[r²SCAN] Mg2NiRh4PtB2 in P4/mbm: total magnetic moment per atom = 0.16 μ_B/atom
[r²SCAN+U] K4Mn3F12 in P2/m (remark: the magnetic order is undecided): largest site-resolved magnetic moment = 4.19 Bohr magnetons, saturation magnetization = 0.00 T, lowest energy among non-FM spin configurations, referenced to FM = -19 meV per magnetic atom
[r²SCAN] RhIrIn2 in Fm-3m: atomic volume = 16.6 Å³/atom
[PBE] LiMnNiGe in F-43m: enthalpy of formation = -0.16 eV per atom
[r²SCAN] Cs4Cu4Fe3S8 in I222: atomic volume = 23.1 Å³/atom
[HSE06] KCdCl3 in R-3: calculated minimum direct energy gap = 5.37 eV
[r²SCAN] K2NiFeO4 in I-4: atomic volume = 15.2 Å³/atom
[HSE06] P2S2I4 in C2/m: calculated band gap Eg = 2.19 eV
[r²SCAN] HgMn4Te4 in I4/mmm: atomic volume = 31.2 Å³/atom
[r²SCAN with spin-orbit coupling, self-consistent] YCo2 in I41/amd: magnetic anisotropy energy density K calculated self-consistently with r²SCAN = 0.53 MJ/m³, magnetocrystalline anisotropy energy per magnetic site in r2SCAN with self-consistent spin-orbit coupling = 0.085 meV
[r²SCAN+U] Mn6OF11 in Amm2: largest site-resolved magnetic moment = 4.27 Bohr magnetons, saturation magnetization = 0.00 T, lowest energy among non-FM spin configurations, referenced to FM = -8 meV per magnetic atom
[r²SCAN+U] Fe2Ti2O7 in Cm: mass density = 4.22 g/cm^3
[r²SCAN] LiGaB2O5 in P1: enthalpy of formation = -2.34 eV per atom
[r²SCAN+U] BaSr3MnO5 in Pmmn: enthalpy of formation = -2.76 eV per atom
[r²SCAN] SrThV2O8 in I-4m2: enthalpy of formation = -3.23 eV per atom
[r²SCAN] AcBeGa in P63/mmc: largest site-resolved magnetic moment = 0.08 Bohr magnetons, saturation magnetization = 0.06 T, magnitude of the spin polarisation of the Fermi-level density of states = 36 %, lowest energy among non-FM spin configurations, referenced to FM = 25 meV per magnetic atom
[PBEsol+U+V] BiFeO3 in P4mm, element: Fe: mean Hubbard parameter U from linear-response calculations = 6.15 eV, average metal–ligand intersite Hubbard V from linear response = 1.14 eV, fraction of d character at the top of the valence band in PBEsol+U+V = 11 %
[PBE] Li15Mg2Si3 in R-3m: total magnetic moment per atom = 0.00 μ_B/atom
[HSE06] BiAuS2 in R-3m: calculated band gap Eg = 0.30 eV
[HSE06] MnSb2 in I212121: calculated band gap Eg = 0.61 eV
[HSE06] NaOH in Cmcm: Heyd–Scuseria–Ernzerhof (HSE06) bulk modulus B = 39 GPa, shear modulus (HSE06) = 25 GPa, E (HSE06) = 61 GPa
[r²SCAN] CsGdPt6Be2 in P6/mmm: enthalpy of formation = -0.69 eV per atom
[r²SCAN] L10 CuAu in P4/mmm: mass density = 14.89 g/cm^3, energy relative to competing phases = -24 meV per atom, E_coh per atom = 3.71 eV per atom, density of states at the Fermi level = 0.28 per eV per atom [experiment: CuAu (tetra-auricupride, P4/mmm): density = 15.03 g/cm³]
[mBJ] CaAu2O4 in I41/a: calculated offset of the smallest direct gap above Eg from the modified Becke–Johnson (mBJ) potential = 0.00 eV